Computed values

| Formula | Space group | Case | Theory | Directionally averaged phonon thermal conductivity at 300 K calculated with PBEsol [W/m-K] |
|---|---|---|---|---|
| KZnP | P63/mmc | - | Boltzmann equation in PBEsol | 5.42 |
| CoNbO4 | I41md | temperature: 300 | Boltzmann equation in PBEsol | 10.55 |